{"formula": "monoclinic TiAl5TaRe2", "sg": "#8", "xc": "optPBE-vdW", "calculated VBM–CBM gap [eV]": 0.0}
{"formula": "tetragonal Mn8Sn", "sg": "#139", "xc": "OFR2", "calculated VBM–CBM gap [eV]": 0.0}
{"formula": "tetragonal ordered Cd0.4Hg0.4Zn0.2Te", "sg": "#119", "xc": "DFT-HSE06", "calculated VBM–CBM gap [eV]": 0.9}
{"formula": "trigonal LuZrSbO6", "sg": "#149", "xc": "DFT-HSE06", "calculated VBM–CBM gap [eV]": 4.8}
{"formula": "orthorhombic CO2", "sg": "#60", "xc": "DFT-HSE06", "calculated VBM–CBM gap [eV]": 8.5}
{"formula": "B2 CoGa", "sg": "#221", "xc": "HISS", "calculated VBM–CBM gap [eV]": 0.0}
{"formula": "orthorhombic Cs2PbTe2", "sg": "#72", "case": "biaxially strained by -2.4% in the (001) plane", "xc": "GW (G₀W₀@r2SCAN)", "calculated VBM–CBM gap [eV]": 2.6}
{"formula": "triclinic C5H3ClN2O2", "sg": "#1", "case": "P = 4 GPa", "xc": "optB86b-vdW", "calculated VBM–CBM gap [eV]": 2.2}